Calculated properties

PET-MAD-S 1.6 (machine-learned potential) gives Sn2GeGa (Cm, no. 8) a mean atomic volume of 23.0 Å^3/atom.

PBEsol predicts that ordered Ta0.5Nb0.5C (P-6m2, no. 187) (at p = 10 GPa) has a mean atomic volume of 12.4 Å^3/atom.

PBE+D3(BJ) gives In8Te3Se3S2 (P3m1) (+2.4% uniaxial strain along [1-100], other dimensions held) an avg. NN distance rNN of 2.713 Å, a d_min(S–first shell) of 2.600 Å and a largest S–ligand distance in the first coordination shell of 2.620 Å.

PBEsol gives K2FI (P4/mmm, no. 123) (at p = 1 GPa) a cell parameter a of 3.722 Å, a c-axis lattice parameter of 7.483 Å, a density of 3.590 g/cm3, an avg. NN distance rNN of 3.145 Å and a mean distance between the fluorine site and the 8 closest atoms of 3.050 Å.